Crystal & Symmetry & Case & Functional & Remark & Result \\
\hline
CuPt8Y3 & P1, no. 1 & neutral O interstitial (O(i)), 36-atom simulation cell, with respect to the elemental phases & HSE06 & doubtful: it includes the strain energy of another functional's geometry & ΔEf -1.79 eV \\
Ag3Cs4LiTe8Ti2 & C2, no. 5 & - & PET-MAD-S 1.6 (machine-learned potential) & - & aggregate shear-wave velocity VS 1.356 km s⁻¹; elastic Debye temperature θD 136.0 K \\
CrHf3N4Ti & Cm, no. 8 & - & PBEsol+DMFT & - & maximum long-time d-shell magnetic moment in the paramagnetic phase 1.043 Bohr magnetons; largest unscreened (instantaneous) d-shell local moment 2.227 Bohr magnetons; mass enhancement factor 1.945 \\
Sr2ZrO4 & Pbam & (010) surface, 10.2 Å film & r2SCAN & - & surface energy per unit area 1.26 J/m^2 \\